Simulation summary

r2SCAN gives Ac₂SbH₃ in C2/m, monoclinic an electrons per atom (filled shells, Ac 6d) of 1.9, an electrons per atom (filled shells, Ac 5f) of 0.4, a band centre from the valence band top (filled shells, Ac 5f) of -2.22 eV, an electrons per atom (filled shells, Sb 5s) of 1.5, a band centre from the valence band top (filled shells, Sb 5s) of -8.05 eV and an electrons per atom (filled shells, Sb 5p) of 3.7.

r2SCAN gives Sm₃GaC in Pm3̄m, cubic (remark: metallic, and in good metals electrons carry most of the heat) a bulk over shear modulus of 1.31, a longitudinal sound speed of 4.55 km/s, a transverse sound speed of 2.80 km/s, a mean sound speed of 3.09 km/s, a Debye temperature of 316 K and a minimum lattice thermal conductivity of 0.67 W/(m K).

r2SCAN gives HfVSi in P4/nmm, tetragonal a field gradient Vzz (Hf) of -9.60 ×10²¹ V/m², a field gradient's asymmetry (Hf) of 0.00, a quadrupole coupling size (Hf) of 782 MHz, a highest NQR line (Hf) of 168 MHz, a field gradient Vzz (V) of 0.29 ×10²¹ V/m² and a field gradient's asymmetry (V) of 0.00.

r2SCAN predicts that CuAu₈Al₂ in P1̄, triclinic has a mean Bader charge (Cu) of 0.40 e, a mean Bader charge (Au) of -0.56 e and a mean Bader charge (Al) of 2.03 e.

r2SCAN gives ordered Ba₀.₂₅Sr₀.₃₇₅Ca₀.₃₇₅ in R32, rhombohedral a field gradient Vzz (Ba) of -1.05 ×10²¹ V/m², a field gradient's asymmetry (Ba) of 0.66, a quadrupole coupling size (Ba) of 6.00 MHz, a highest NQR line (Ba) of 3.21 MHz, a field gradient Vzz (Sr) of 1.73 ×10²¹ V/m² and a field gradient's asymmetry (Sr) of 0.30.

r2SCAN gives Rh₃CuB₂ in Ibam, orthorhombic a colour CIELAB (L*) of 77, a colour CIELAB (a*) of 2, a colour CIELAB (b*) of 6 and a colour CIELAB (C*) of 6.

r2SCAN gives Ba₅Os₂O₉Br₂ in P6₃/mmc, hexagonal a mean Bader charge (Ba) of 1.60 e, a mean Bader charge (Os) of 2.20 e, a mean Bader charge (O) of -1.19 e and a mean Bader charge (Br) of -0.82 e.

r2SCAN gives NaAcRuH6 in P3m1 a mean electron effective mass of 0.72 electron masses.

r2SCAN gives MgHf₂Au₂ in P4/mbm, tetragonal an absorption of a small sphere in water (400 to 700 nm) of 17 μm²/μm³ and an absorption of a small sphere in water (700 to 1350 nm) of 4.6 μm²/μm³.

r2SCAN predicts that BaIrPdGe₂ in I4̄m2, tetragonal has a nearest neighbours (Ir–Ge) of 2.47 Å, a nearest neighbours (Pd–Ge) of 2.47 Å and a nearest neighbours (Ba–Ge) of 3.48 Å.

r2SCAN+rVV10 shifted to the HSE06 gap gives C₆H₁₆O₄SSn in P1̄, triclinic a refractive index at long wavelengths of 1.60, an electronic permittivity of 2.57, a refractive index at 589 nm of 1.62, a birefringence at long wavelengths of 0.053, a birefringence at 589 nm of 0.059 and a Abbe number of 55.

r2SCAN gives Rb₂U₃PuO₁₂ in R3̄m, rhombohedral a nearest neighbours (U–O) of 2.01 Å, a nearest neighbours (Pu–O) of 2.22 Å and a nearest neighbours (Rb–O) of 3.12 Å.

r2SCAN gives Sr2MgSn2 in C2/m a mean Bader charge (Sr) of 1.33 e, a mean Bader charge (Mg) of 1.37 e and a mean Bader charge (Sn) of -2.02 e.

r2SCAN+rVV10 gives GeSe in I4/m, tetragonal a calculated band gap of 1.17 eV. In experiments on GeSe (orthorhombic, Pnma), the band gap is 1.16 eV.

r2SCAN predicts that BaSrPd₂Al₄ in Amm2, orthorhombic has a colour CIELAB (L*) of 72, a colour CIELAB (a*) of 6, a colour CIELAB (b*) of 5 and a colour CIELAB (C*) of 8.

r2SCAN+rVV10 gives C₁₂H₁₈N₂O₄ in P2₁, monoclinic a formation energy of -0.25 eV per atom.

r2SCAN gives CaPd3Bi2 in C2/m an interband ε2 (3 eV) of 11 and an interband ε2 (5 eV) of 6.8.

r2SCAN gives Y₂Pt₃Ge in R3̄m, rhombohedral an interband ε2 (3 eV) of 9.9 and an interband ε2 (5 eV) of 9.9.

r2SCAN+U+rVV10 predicts that RbFe2Cl6 in C2 has a hole mass (along c) of 6.3 m_e.

r2SCAN predicts that La₂Y₃Ni₂ in C2/m, monoclinic has an elastic constant (C46) of 1.1 GPa.

r2SCAN predicts that Fe₂Co₄AlSi in R3̄m, rhombohedral has a nearest neighbours (Co–Si) of 2.39 Å, a nearest neighbours (Fe–Co) of 2.41 Å and a nearest neighbours (Co–Al) of 2.45 Å.

HSE06 predicts that Rb₂K(CO₃)₂ in C2/m, monoclinic has a calculated band gap of 0.11 eV.

r2SCAN predicts that Sr₂OsN₄ in P2₁/m, monoclinic has a distance to the next valence band of 0.16 eV.

r2SCAN gives Ba₂CdSi₂O₇ in P4̄2₁m, tetragonal a mean electron effective mass of 0.49 electron masses.